DFT results

Compound  Space group  Case  Method  Result
HfRh₄Zn₂Si  P4/mmm  -  r2SCAN  lattice constant a 4.177 Å; lattice constant c 6.381 Å
Zn4P6N12Se  I-43m  O substituting for N, 1 in 24  r2SCAN  lattice constant a 8.257 Å; mean distance from the doped site to its 2 nearest neighbours 1.656 Å; change in volume per atom 1.141 %